Calculated properties

Within r²SCAN+rVV10, In₂Sn₂O₅ (C2/m) is found to have a magnetization M of 0.0 μ_B/atom.

LiGdHfO₄ (Pnma) was studied in r2SCAN meta-GGA (remark: the magnetic order is undecided), where its magnetization M equals 0.0 μ_B/atom.

ScNb₂Se (P4/nmm) was studied in r2SCAN meta-GGA, where its magnetization M equals 0.0 μ_B/atom.

Au2HfS3 (P-1) was studied in r²SCAN+rVV10, where its magnetization M equals 0.0 μ_B/atom.